First-principles data

Pca2_1 HfO<sub>2</sub> (001) slab in vacuum (6 cation layers), polar axis c, 1×2 cell, with 2 × (OH⁻ added on the positive face and H⁺ added on the negative face), doped with 1 Al for Hf and 1 F for O per 52 Å² cell, dopants in the outermost cation layer at the polarization's negative face
functional: r2SCAN+rVV10
remark: not checked against measurements
distance between the closest pair of Al and F atoms: 3.67 angstrom
average change in bond vectors far from the dopants: 0.01 angstrom